{"formula": "SiMe3F adsorbed on Ru(0001), with a full layer of H in fcc hollows", "case": "molecular adsorption, coverage 0.99 nm⁻²", "xc": "r2SCAN+rVV10", "smallest interatomic distance between non-bonded adsorbate F and surface Ru atoms [Å]": 3.26}